When a Ga atom (bonded to 4 O; 3.95 Å from the defect) at interstitial H (charge -1; as a hydroxyl; nearest metals In at 2.6 Å, Ga at 2.6 Å, In at 2.6 Å, Ga at 2.9 Å and Ga at 3.3 Å) in non-crystalline In–Ga–Zn oxide with [In]:[Ga]:[Zn] = 1:2:1 is calculated with DFT-r2SCAN (remark: such values missed their lab check; a learned potential made the glass; metals trap two of the electrons, and in HSE06 such forms are almost never as stable as charge +1; includes a lasting rearrangement of the glass), the ⁷¹Ga quadrupole coupling C_Q (eQV_zz/h) is 14.2 MHz and the quadrupole asymmetry parameter η is 0.56.

When a Ga atom (bonded to 4 O; 3.73 Å from the defect) at interstitial H (charge -1; as H on metal; nearest metals Zn at 1.7 Å, Zn at 1.7 Å, Ga at 2.8 Å, Ga at 3.0 Å and Ga at 3.4 Å) in amorphous In-Ga-Zn oxide (In:Ga:Zn = 1:3:2) is calculated with HSE06 on r²SCAN geometries (remark: such values missed their lab check; a learned potential made the glass; usually not the lowest form at this charge), the ⁷¹Ga quadrupole coupling C_Q (eQV_zz/h) is 16.5 MHz.

When a Ga atom (bonded to 4 O; 3.72 Å from the defect) at interstitial H (charge +1; as a hydroxyl; nearest metals Zn at 2.5 Å, Zn at 2.5 Å, In at 2.8 Å, Zn at 3.4 Å and In at 3.5 Å) in a-InGaZnO4 at a low density of 5.53 g/cm³ is calculated with HSE06 on r²SCAN geometries (remark: such values missed their lab check; a learned potential made the glass), the ⁷¹Ga quadrupole coupling C_Q (eQV_zz/h) is 20.6 MHz.

When a Ga atom (bonded to 4 O at 1.81 to 1.91 Å) in amorphous ternary oxide containing indium and gallium in a mole ratio of 3 to 1 (defect-free, quenched sample 1) is calculated with LAK on r²SCAN geometries (remark: such values missed their lab check; a learned potential made the glass), the ⁷¹Ga quadrupole coupling C_Q (eQV_zz/h) is -14.2 MHz.

When a Ga atom (bonded to 5 O; 3.03 Å from the defect) at interstitial H (charge +1; as a hydroxyl; nearest metals In at 2.4 Å, Ga at 2.5 Å, Ga at 2.6 Å, Ga at 2.8 Å and Ga at 3.0 Å) in amorphous In-Ga-Zn oxide (In:Ga:Zn = 1:4:1) is calculated with LAK on r²SCAN geometries (remark: such values missed their lab check; a learned potential made the glass), the ⁷¹Ga quadrupole coupling C_Q (eQV_zz/h) is -10.5 MHz.

We ran DFT-r2SCAN on a Ga atom (bonded to 5 O; 3.62 Å from the defect) at interstitial H (charge +1; as a hydroxyl; nearest metals Ga at 2.5 Å, Ga at 2.5 Å, Ga at 2.7 Å, Ga at 3.3 Å and Ga at 3.5 Å) in amorphous ternary oxide containing indium and gallium in a mole ratio of 1 to 2 (remark: such values missed their lab check; a learned potential made the glass) and found that its ⁷¹Ga quadrupole coupling C_Q (eQV_zz/h) is -16.1 MHz and its quadrupole asymmetry parameter η is 0.63.

We ran LAK on r²SCAN geometries on a Ga atom (bonded to 5 O; 2.94 Å from the defect) at an O vacancy holding one H (charge -1; as H on metal; the missing O was bonded to 3 Ga; nearest metals Ga at 1.3 Å, Ga at 1.6 Å, Ga at 2.6 Å, Ga at 3.5 Å and Ga at 3.5 Å) in non-crystalline Ga2O3 (remark: such values missed their lab check; a learned potential made the glass; metals trap two of the electrons, and in HSE06 such forms are almost never as stable as charge +1) and found that its ⁷¹Ga quadrupole coupling C_Q (eQV_zz/h) is -12.7 MHz.

We ran HSE06 on r²SCAN geometries on a Ga atom (bonded to 4 O and 1 H; to 4 O without the defect; 1.86 Å from the defect) at interstitial H (charge -1; as H on metal; nearest metals Ga at 1.6 Å, Ga at 1.9 Å, Ga at 2.6 Å, Zn at 2.7 Å and Zn at 3.2 Å) in amorphous ternary oxide containing gallium and zinc in a mole ratio of 2 to 1 (remark: such values missed their lab check; a learned potential made the glass; usually not the lowest form at this charge; the sign means little, as η is near 1) and found that its ⁷¹Ga quadrupole coupling C_Q (eQV_zz/h) is 27.9 MHz.